DFT results

amorphous InGaZnO4 of low density (5.24 g/cm³), Ga atom (bonded to 4 O; 2.70 Å from the defect) at an O vacancy holding one H (charge +1; as H on metal; the missing O was bonded to 2 Ga and 1 Zn; nearest metals Ga at 1.8 Å, Zn at 2.0 Å, Ga at 2.7 Å, Zn at 3.1 Å and Zn at 3.6 Å) / LAK on r2SCAN geometries (remark: such values missed their lab check; a learned potential made the glass) / ⁷¹Ga quadrupole coupling constant (C_Q): 31.3 MHz